First-principles data

Task: estimate the r²SCAN result for cubic PbTiO3 in Pm-3m (started as Pm-3m).
Answer: formation energy -2.56 eV/atom
In experiments on PbTiO3 (distorted CaTiO3 type, P4mm), the formation enthalpy is -286.5 kcal/mol (298 K).

Task: estimate the GGA-PBE result for ordered Hf₀.₅Zr₀.₅SiO₄ in No. 21.
Answer: formation energy -2.84 eV/atom

Q: What does BLYP give for CoRu in P63/mmc?
A: The formation energy is 0.18 eV/atom.

Q: What does PW91 give for ZnPbSeTe in P3m1 (remark: doubtful: it includes the strain energy of another functional's geometry)?
A: The formation energy is -0.39 eV/atom.